DFT results

SrPbZrNbO₆ (space group P2/m) by GGA-PBEsol (remark: doubtful: the cell and its end members may not have kept one structure) => formation energy referenced to the P4/m phases of Sr₂ZrNbO₆ and Pb₂ZrNbO₆ 2.107 meV atom⁻¹